H-passivated Si(001)-(2×1) with +3.0% biaxial in-plane strain, reaction Si3H8(g) + H* → SiH3* + Si2H6(g) (exchange with a surface group; the molecule's Si atom gives one of its own H atoms to the leaving group, and takes the surface's) at a surface Si atom, periodic surface cell, 2.51 nm² by transition-state theory on ωB97M-V//r²SCAN+rVV10 with a CCSD(T) cluster correction (remark: not checked against measurements) → log10 k_ads→TS (k in s⁻¹) at 800 °C 3.2, log10 k_ads→TS (k in s⁻¹) at 1000 °C 4.7
H-terminated Si0.5Ge0.5(001)-(2×1) apart from the reaction site, pseudomorphically strained to Si (−2.0%), reaction Si2H6(g) → SiH3* + SiH3* (dissociative adsorption) at the two atoms of one dimer (bare Ge and bare Ge), periodic surface cell, 2.36 nm² by transition-state theory on HSE06-D3(BJ)//r²SCAN+rVV10 (remark: r2SCAN+rVV10 missed its lab check on barriers; one random arrangement of the alloy) → log10 k_ads→TS (k in s⁻¹) at 800 °C 9.8, log10 k_ads→TS (k in s⁻¹) at 1000 °C 10.1
low-cristobalite SiO2(101) surface with 4.9 Cl per 100 Å², etch step (*O)3SiCl + HF(g) + NH3(g) → (*O)3SiF + HCl(g) + NH3(g) (HF replacing Cl, with NH3 as the proton's relay), supercell cross-section 1.63 nm² by transition-state theory on rev-vdW-DF2//r²SCAN+rVV10 (remark: r2SCAN+rVV10 missed its lab check on barriers; the products lie above the transition state) → log10 of the elementary-step rate constant in s⁻¹ from the adsorbed state at T = 25 °C 5.6, log10 of the elementary-step rate constant in s⁻¹ from the adsorbed state at T = 250 °C 7.7, log10 of the elementary-step rate constant in s⁻¹ from the adsorbed state at T = 600 °C 8.9